Simulation summary

## non-crystalline HfO$_2$ with 6.7 surface OH groups per square nanometer, reaction O-H* + HfCp2Cl2 → O-Hf(C5H5)Cl2* + CpH (HfCp2Cl2 = dichlorobis(cyclopentadienyl)hafnium) at a full inhibitor layer of (dimethylamino)trimethylsilane (bound by SiMe3(NMe2) + H* → SiC3H9* + C2H7N; 2.5 per nm²), less one molecule per cell,, in-plane cell area 1.19 nm²
rev-vdW-DF2//r2SCAN+rVV10 results
remark: not checked against measurements; from a constrained structure, not a true saddle; one patch of a glass that a learned potential made
transition-state energy (relative to the separated reactants): 1.52 eV
activation barrier (from the adsorbed state): 2.47 eV
shift of the transition-state energy by the inhibitor (inhibited less uninhibited surface, each at its best site): 1.94 eV

## the gas-phase dissociative electron attachment e⁻ + AlH(OMe) → Al(OMe) + H⁻
r2SCAN-D4//ωB97X-D3(BJ) results
remark: not checked against measurements
thermochemical threshold energy at 0 K: 0.98 eV

## gaseous V(NtBu)Me3
PBE0-D3(BJ) results
V-N distance (centre to ligand): 1.603 Å
V-C distance (centre to ligand): 2.014 Å
intrinsic atomic orbital charge on the central V: 1.24 e
Bader charge on the central V: 1.85 e

## dissociative attachment process e + IrCl(PF3)2 → Cl + Ir(PF3)2⁻ in the gas phase
ωB97M-V//ωB97X-D3(BJ) results
remark: not checked against measurements
thermochemical threshold energy at 0 K: 1.75 eV